First-principles data

r2SCAN predicts that hexagonal RhInGe [#189] has an average Rh Bader charge of -0.79 e, an average In Bader charge of 0.70 e and an average Ge Bader charge of 0.08 e. r2SCAN predicts that La2RhPdAu [P21/m] has an average La Bader charge of 1.48 e, an average Rh Bader charge of -1.09 e, an average Pd Bader charge of -0.78 e and an average Au Bader charge of -1.08 e. r2SCAN predicts that tetragonal Y<sub>4</sub>CuSe<sub>3</sub> [#139] has an average Y Bader charge of 1.67 e, an average Cu Bader charge of -1.91 e and an average Se Bader charge of -1.59 e. r2SCAN predicts that trigonal LiAcIr<sub>2</sub>Ga<sub>2</sub> [#164] has an average Li Bader charge of 0.86 e, an average Ac Bader charge of 1.72 e, an average Ir Bader charge of -1.61 e and an average Ga Bader charge of 0.32 e. r2SCAN gives rhombohedral Rh<sub>2</sub>AuIn<sub>4</sub> [#166] an average Rh Bader charge of -0.84 e, an average Au Bader charge of -0.71 e and an average In Bader charge of 0.60 e. r2SCAN gives monoclinic Pt<sub>5</sub>Si [#12] an average Pt Bader charge of -0.35 e and an average Si Bader charge of 1.73 e. r2SCAN predicts that orthorhombic Cu<sub>2</sub>In<sub>3</sub>Ga<sub>9</sub> [#71] has an average Cu Bader charge of -0.20 e, an average In Bader charge of 0.33 e and an average Ga Bader charge of -0.06 e. r2SCAN+U+rVV10 predicts that monoclinic RbLiCoI<sub>4</sub> [#11] has an average Rb Bader charge of 0.85 e, an average Li Bader charge of 0.91 e, an average Co Bader charge of 0.87 e and an average I Bader charge of -0.66 e. r2SCAN predicts that tetragonal Sr<sub>2</sub>Cu<sub>3</sub>ZnAs<sub>4</sub> [#115] has an average Sr Bader charge of 1.43 e, an average Cu Bader charge of 0.06 e, an average Zn Bader charge of 0.46 e and an average As Bader charge of -0.87 e. r2SCAN gives tetragonal Na<sub>4</sub>CdTl<sub>3</sub> [#115] an average Na Bader charge of 0.77 e, an average Cd Bader charge of -0.59 e and an average Tl Bader charge of -0.83 e. r2SCAN gives triclinic CuVF<sub>6</sub> [#2] an average Cu Bader charge of 1.46 e, an average V Bader charge of 2.44 e and an average F Bader charge of -0.65 e. r2SCAN gives monoclinic Mg<sub>5</sub>CrSe<sub>6</sub> [#12] an average Mg Bader charge of 1.69 e, an average Cr Bader charge of 1.17 e and an average Se Bader charge of -1.60 e. r2SCAN predicts that orthorhombic YSc<sub>5</sub>In<sub>6</sub> [#71] has an average Y Bader charge of 1.31 e, an average Sc Bader charge of 1.25 e and an average In Bader charge of -1.26 e. r2SCAN predicts that orthorhombic NiSn<sub>4</sub> [#68] has an average Ni Bader charge of -0.49 e and an average Sn Bader charge of 0.12 e. r2SCAN+rVV10 predicts that Ca6NiBi2 [P-62m] has an average Ca Bader charge of 1.26 e, an average Ni Bader charge of -3.11 e and an average Bi Bader charge of -2.21 e. r2SCAN predicts that rhombohedral Li<sub>8</sub>ZrO<sub>6</sub> [#148] has an average Li Bader charge of 0.88 e, an average Zr Bader charge of 2.59 e and an average O Bader charge of -1.60 e.